First-principles data

Task: estimate the rev-vdW-DF2 result for Co substituting for one Cu atom in the first layer of the Cu(111) surface.
Answer: Co z-coordinate relative to the top atoms of the clean slab (positive towards vacuum) -0.06 angstrom, off-center displacement of Co 0.06 angstrom, Co–Cu NN distance 2.48 angstrom, atoms-in-molecules (AIM) charge of cobalt 0.05 e, net change in the slab magnetic moment 1.3 μ_B and largest host-lattice atomic displacement u_max 0.03 angstrom